Q: What does HSE06 hybrid DFT give for F on O's site next to a vacancy of La in rhombohedral LaAlO3 (R-3c) (in its lowest form at each charge) (remark: rough, as the host's stress is far from linear; the supercell may bias an open shell's anisotropy; it may have changed its form; not checked against measurements)?
A: The (0/-1) charge transition level above the VBM at +1% strain under uniaxial stress along [100], most favorable defect orientation is 0.493 eV.